Calculated properties

1. near-interface As vacancy at Al₂O₃ on cation-terminated In₀.₅Ga₀.₅As(001), interface 1, upper (001) surface of In₀.₅Ga₀.₅As, cation-terminated, adjoining Al₂O₃: site 2.0 Å within In₀.₅Ga₀.₅As, bonded to 2 Ga + 2 In: HSE06 hybrid DFT (remark: one site in one model; one charge is only metastable; includes a wider rearrangement of the stack; not converged with the cell's size; this method missed its lab check; includes rebonding) vertical level above valence band of In0.5Ga0.5As (charge -2 to -3) 1.32 eV, relaxation energy after the vertical transition (charge -2 to -3) 0.05 eV, vertical level above valence band of In0.5Ga0.5As (charge -3 to -2) 1.00 eV, relaxation energy after the vertical transition (charge -3 to -2) 0.27 eV, mass-weighted displacement ΔQ between the charge states (-2/-3) 5.1 amu^½ Å
2. Ga vacancy point defect near the junction of InP(001) and In₀.₅Ga₀.₅As lattice-coherent with it in the plane, distance from interface 1 into In₀.₅Ga₀.₅As = 2.3 Å, 4 bonds to As: HSE06 hybrid DFT (remark: one site in one model; one charge is only metastable; the defect moves or rebonds away from this site; not converged with the cell's size; this method missed its lab check; includes rebonding) vertical level above valence band of In0.5Ga0.5As (charge +1 to 0) 0.96 eV, relaxation energy after the vertical transition (charge +1 to 0) 0.30 eV, vertical level above valence band of In0.5Ga0.5As (charge 0 to +1) 0.42 eV, relaxation energy after the vertical transition (charge 0 to +1) 0.25 eV, mass-weighted displacement ΔQ between the charge states (+1/0) 6.7 amu^½ Å